Simulation summary

| formula | symmetry | theory | result | observed |
|---|---|---|---|---|
| hexagonal cadmium selenide | - | vdW-DF-cx | K0 50 GPa | bulk modulus 54 GPa (polycrystal, 298 K) |
| CsTi3Bi5 | P6/mmm | DFT (PBE) | E_f -0.32 eV per atom | - |